First-principles data

RbRaF6 [Pm-3], +2% uniaxial strain along [001], other dimensions held
functional: r2SCAN
remark: without LO-TO splitting
top zone-centre optical mode: 325 cm^-1

MoS$_{3}$SeTa [P3m1]
functional: rVV10
remark: without LO-TO splitting
top zone-centre optical mode: 422 cm^-1

MgO$_{2}$ [Pa$\bar{3}$], -3% strain applied along the [001] axis
functional: MACE-MPA-0 (machine-learned potential)
remark: without LO-TO splitting
top zone-centre optical mode: 769 cm^-1

Al$_{3}$As$_{2}$Ga$_{3}$Sb$_{4}$ [P3m1]
functional: PBEsol
remark: without LO-TO splitting
top zone-centre optical mode: 348 cm^-1